Calculations on a (001)-oriented tetragonal CuCd2GaTe4 surface in I-42m with DFT (r2SCAN) yield a surface formation energy of 0.43 J/m^2. Calculations on the (10-14) surface of pyrophanite (manganese metatitanate) with DFT (r2SCAN) yield a surface formation energy of 0.95 J/m^2.